First-principles data

r2SCAN+rVV10 predicts that the (0001) MgSb2Te4 surface (R-3m, no. 166) has an ionization energy of 5.0 eV.